orthorhombic InCa2Si2 in No. 65 by r²SCAN -> minimum Si–Si interatomic distance 2.36 Å, minimum indium–silicon bond distance d_min 2.92 Å, minimum calcium–silicon bond distance d_min 3.06 Å